Simulation summary

compound; symmetry; case; theory; remark; result
Zr4Hg; C2/m; -; PET-OMat-S (machine-learned potential); without LO-TO splitting; highest zone-center phonon frequency 167 cm-1
Li2SrCrO4; I-42m; -; DFT (PBEsol); -; mean electron effective mass 1.75 m_e
Mn3P; I-4; ε_[001] = +0.8%, uniaxial; r2SCAN meta-GGA; -; "density of states within about 0.4 eV of the Fermi level 0.586 states/eV per atom; spin polarisation near the Fermi level -20.31 %; largest spin moment on one atom 3.435 μB"
In2BiS4; Imma; -; PET-MAD-S 1.6 (machine-learned potential); "doubtful: it relaxed to a cell whose proportions differ from the given one's by over 8%; without LO-TO splitting"; highest zone-center phonon frequency 275 cm-1
VPtS2Se2; Pm; -; r2SCAN+D3(BJ); -; largest spin moment on one atom 1.238 μB
CuGa2SiO6; P-6m2; -; rev-vdW-DF2; -; formation energy -1.76 eV/atom
Hf4C3S; Cmmm; -; MACE-MPA-0 (machine-learned potential); -; lowest optical phonon at the zone centre (negative if imaginary) 78.24 cm⁻¹
La2CdPtO6; R-3; -; G0W0+BSE; doubtful; binding energy of the lowest direct exciton 0.865 eV
BaSrScTiO6; F-43m; -; HSE06 hybrid DFT; -; bulk modulus 157 GPa
ordered Mg0.5Zn0.5Se; Aem2; -; PBEsol+D3(BJ); doubtful: it includes the strain energy of another functional's geometry; energy relative to the I-42d order -0.566 meV/atom
Fe5Mn3; I4/mmm; -; DFT (PBEsol); -; "density of states within about 0.2 eV of the Fermi level 1.170 states/eV per atom; spin polarisation near the Fermi level 52.66 %; shear modulus (Hill average) 105.5 GPa; Young's modulus (Hill average) 277.3 GPa; elastic constant C11 434.8 GPa; elastic constant C12 93.53 GPa"
Fe5Si7; I4mm; -; MACE-MPA-0 (machine-learned potential); without LO-TO splitting; highest zone-center phonon frequency 354 cm-1
BeZn3TeS3; Ima2; -; DFT (PBEsol); -; volume 19.9 Å³/atom
Ta6AgAu; P4/mmm; -; r2SCAN meta-GGA; -; volume 17.8 Å³/atom
Hf2TaSi2Ge; Cmmm; -; DFT-LDA; doubtful: it includes the strain energy of another functional's geometry; formation energy -0.43 eV/atom
KCuS; Cmcm; -; r2SCAN meta-GGA; -; formation energy -0.85 eV/atom